Calculations on the dissociation of adsorbed CH3CH2OH into adsorbed CH3CH2O and H on CH2CHCHCH2-precovered Mo(110) (1.8 CH2CHCHCH2 per nm²) (slab cell with a surface area of 1.12 nm²) with optB88-vdW//rev-vdW-DF2 (remark: the same calculation in rev-vdW-DF2 missed its lab check on clean surfaces' barriers; the layer has a lower arrangement that the search missed; any barrier to entering the layer is left out) yield a TS energy vs. gas-phase reactant of -0.60 eV.